First-principles data

crystal, case, functional, remark, result
C2H4 adsorbed on Ir(111) precovered with 3.9 C per nm², 1.03 nm² cell, RPBE//rev-vdW-DF2, the same calculation in rev-vdW-DF2 missed its lab check on clean surfaces; the search may have missed a lower arrangement of the layer, energy of adsorption (negative = exothermic) -0.30 eV; weakening of adsorption relative to the clean surface (positive if weaker) 0.31 eV
"OH adsorbate on a fluorinated wurtzite-type ZnO(10-10) slab, 11.9 F atoms/nm²", "coverage 0.75 per nm², intact", r2SCAN+rVV10, "not checked against measurements; the gap nearly closes, so it's sensitive to the cell and method; the surface is metastable, as it has a lower form; a bond of the surface opens", "adsorption energy, defined as E(adsorbate/surface) − E(surface) − E(free adsorbate) -1.64 eV"
CF₄ on clean TiN(100), "coverage 0.86 per nm², intact", vdW-DF2, the same calculation in r2SCAN+rVV10 missed its lab check; the program warned about an electronic state, "adsorption energy, defined as E(adsorbate/surface) − E(surface) − E(free adsorbate) -0.22 eV"
"1,3-diisopropyltriazene adsorbed on α-cristobalite SiO2(101) with 4.9 single silanols per nm²", "coverage 0.61 per nm², intact", ωB97M-V//r2SCAN+rVV10, the same calculation in r2SCAN+rVV10 missed its lab check, "adsorption energy, defined as E(adsorbate/surface) − E(surface) − E(free adsorbate) -1.02 eV"
EtSH adsorbed on bare monoclinic HfO2(-111), "coverage 0.76 per nm², intact", RPA@PBEsol//r2SCAN+rVV10, "not checked against measurements; at best metastable, as a reacted form is lower in r2SCAN+rVV10", "adsorption energy, defined as E(adsorbate/surface) − E(surface) − E(free adsorbate) -0.96 eV"
MeCpH adsorbed on Sc/Si-terminated ScSi(010) (axes c < a < b), MeCpH: 1-methylcyclopentadiene, rev-vdW-DF2, this method missed its lab check, energy of adsorption (negative = exothermic) -1.50 eV; formation energy with CH₄(g) and H₂(g) as reference states 4.98 eV
"pyridine adsorbed on Si(111), with one H on each top Si atom", "coverage 0.87 per nm², intact", RPA+rSE@PBEsol//r2SCAN+rVV10, not checked against measurements, "adsorption energy, defined as E(adsorbate/surface) − E(surface) − E(free adsorbate) -0.29 eV"
adsorbed CH₂NH on Al-terminated θ-CuAl₂(001), -, RPBE//rev-vdW-DF2, the same calculation in rev-vdW-DF2 missed its lab check, "energy of adsorption (negative = exothermic) -1.89 eV; energy of formation from CH₄(g), NH₃(g) and H₂(g) 0.56 eV"
EtCOOH adsorbed on bare α-Al2O3(0001), "coverage 0.73 per nm², intact", ωB97M-V//r2SCAN+rVV10, "at best metastable, as a reacted form is lower in r2SCAN+rVV10", "adsorption energy, defined as E(adsorbate/surface) − E(surface) − E(free adsorbate) -1.77 eV"
AlCl₃ on amorphous Si₃N₄ (4.3 NH₂ and 4.3 NH per nm²), "coverage 0.86 per nm², intact", RPA+rSE@PBEsol//r2SCAN+rVV10, "not checked against measurements; one small patch, and a learned potential made the glass; counts from the monomer, though the vapour can be largely dimers; the surface is metastable, as it has a lower form", "adsorption energy, defined as E(adsorbate/surface) − E(surface) − E(free adsorbate) -2.43 eV"
aniline adsorbed on bare Ru(0001), "coverage 0.99 per nm², intact", vdW-DF2, the same calculation in r2SCAN+rVV10 missed its lab check, "adsorption energy, defined as E(adsorbate/surface) − E(surface) − E(free adsorbate) -1.22 eV"
adsorbed RhF₄ on the Si-terminated (011) surface of MnP-type RhSi (axis convention b < a < c), -, RPBE//rev-vdW-DF2, the same calculation in rev-vdW-DF2 missed its lab check, energy of adsorption (negative = exothermic) -4.57 eV; formation energy referenced to solid Rh and gas-phase HF and H₂ 0.09 eV
SiF₄* on Si-terminated C54-TiSi₂(111), -, r2SCAN+rVV10//rev-vdW-DF2, the same calculation in rev-vdW-DF2 missed its lab check, "energy of adsorption (negative = exothermic) -0.23 eV; energy of formation from HF(g), SiH₄(g) and H₂(g) -5.77 eV"
SiH₄ adsorption complex on clean Cu(100), "coverage 0.99 per nm², intact", RPA@PBEsol//r2SCAN+rVV10, "not checked against measurements; the RPA's k-mesh may be too coarse; at best metastable, as a reacted form is lower in r2SCAN+rVV10", "adsorption energy, defined as E(adsorbate/surface) − E(surface) − E(free adsorbate) -0.12 eV"
CF₂ on clean GaN(10-10), "coverage 1.01 per nm², intact", HSE06-D3//r2SCAN+rVV10, not checked against measurements; a bond of the surface opens, "adsorption energy, defined as E(adsorbate/surface) − E(surface) − E(free adsorbate) -2.64 eV"
"pyridine adsorbed on 4H-SiC(0001), with one H on each top Si atom", "coverage 1.02 per nm², intact", ωB97M-V//r2SCAN+rVV10, not checked against measurements, "adsorption energy, defined as E(adsorbate/surface) − E(surface) − E(free adsorbate) -0.45 eV"
MeOH adsorbed on bare W(110), "coverage 0.88 per nm², intact", RPA@PBEsol//r2SCAN+rVV10, not checked against measurements, "adsorption energy, defined as E(adsorbate/surface) − E(surface) − E(free adsorbate) -0.82 eV"
"SiH3(NMe2) adsorbed on bare Si0.5Ge0.5(100), with buckled dimers (p(2×2))", "coverage 0.82 per nm², intact", ωB97M-V//r2SCAN+rVV10, "the same calculation in r2SCAN+rVV10 missed its lab check; one random arrangement of the alloy; at best metastable, as a reacted form is lower in r2SCAN+rVV10", "adsorption energy, defined as E(adsorbate/surface) − E(surface) − E(free adsorbate) -1.90 eV"
MoF6 adsorbed on Mo(110) precovered with 10.7 Si per nm², 1.12 nm² cell, rev-vdW-DF2, this method missed its lab check on clean surfaces; the surface itself rearranges, energy of adsorption (negative = exothermic) -1.89 eV; weakening of adsorption relative to the clean surface (positive if weaker) 0.70 eV
MoCl₅ on bare alpha-MoO₃(010), "coverage 0.77 per nm², intact", rev-vdW-DF2//r2SCAN+rVV10, "not checked against measurements; the gap nearly closes, so it's sensitive to the cell and method", "adsorption energy, defined as E(adsorbate/surface) − E(surface) − E(free adsorbate) -0.75 eV"
"GaMe3 adsorbed on hydroxylated monoclinic ZrO2(-111), with 4.5 bridging OH per nm²", "coverage 0.75 per nm², intact", RPBE-D3//r2SCAN+rVV10, not checked against measurements; a bond of the surface opens, "adsorption energy, defined as E(adsorbate/surface) − E(surface) − E(free adsorbate) -1.10 eV"
AlCpI2 adsorbed on Al-terminated Al3Ti(110), -, rev-vdW-DF2, "this method missed its lab check; some starts fell apart, so it may be short-lived", "energy of adsorption (negative = exothermic) -2.42 eV; formation energy relative to Al(s), CH₄(g), HI(g) and H₂(g) 1.46 eV"
"SiMe3(NMe2) adsorbed on Ge(100)-(2×1), with one H on each dimer atom", "coverage 0.78 per nm², intact", RPBE-D3//r2SCAN+rVV10, not checked against measurements, "adsorption energy, defined as E(adsorbate/surface) − E(surface) − E(free adsorbate) -0.45 eV"
AlH₂(CH₂CHCH₂) adsorbed on the Al/Rh-terminated RhAl(110) surface, -, rev-vdW-DF2, this method missed its lab check, energy of adsorption (negative = exothermic) -3.23 eV; formation energy referenced to solid Al and gas-phase CH₄ and H₂ 0.87 eV